Computed values

compound	symmetry	case	theory	result
CO$_{8}$Si$_{3}$	C2, monoclinic	-	r2SCAN	average distance from Si to its 4 nearest neighbors 1.623 Å; average distance from C to its 4 nearest neighbors 1.385 Å
Au$_{2}$Pd$_{5}$Zn$_{2}$	C2/m, monoclinic	neutral V$_{Zn}$, 36-atom supercell, referenced to the pure elements	PET-OMat-S (machine-learned potential)	defect formation enthalpy ΔH$_{f}$ 2.0 eV